Simulation summary

We ran r2SCAN+rVV10 on the (010) monoclinic Zn(N3)2 surface in P21/c, #14 (top layer N, then N) and found that its outward relaxation of surface N atoms relative to the slab center is -0.09 Å.

We ran DFT-r2SCAN on the (110) tetragonal Ti5Se4 surface in I4/m, #87 (top layer Se, then Ti) and found that its outward relaxation of surface Se atoms relative to the slab center is 0.03 Å.